DFT results

We ran r²SCAN ΔSCF on r²SCAN+rVV10 geometries on an O atom (in C2H6O2Sb; bonded to H and Sb; accepting an H bond from O, donating an H bond to O) of the adsorbed product of the step O-Sb(OEt)2* + H2O → O-Sb(OH)(OEt)* + EtOH (earlier: Sb(OEt)3 binds at O-H and loses OEt as EtOH) on (101)-oriented α-cristobalite SiO2 with a single-silanol surface concentration of 4.9 × 10¹⁴ cm⁻² (coverage = 0.61/nm2) (remark: not checked against measurements; the product may have lower forms; less sure, as electrons probably drifted into a level that the hole pulls down) and found that its O 1s CLS relative to O coordinated to 2 H in an isolated H2O molecule is -2.10 eV and its O 1s final-state shift (screening part only) vs. O bonded to 2 H in H2O(g) is -2.84 eV.